Calculated properties

InAlO3 in P63/mmc, #194, temperature: 300, carriers: electrons, doping: 19 by DFT (r2SCAN) → ratio of the maximum n-type power factor along the best axis to the worst-axis power factor at the same carrier concentration (AMSET, 300 K) 1.0, zT_max (n-type, 300 K, assumed κ_lat) 0.11, deformation potential Ξ of the conduction band 6.5 eV, ε∞ used in AMSET 3.6, ε_static as supplied to AMSET 9.9, effective polar optical phonon energy 78 meV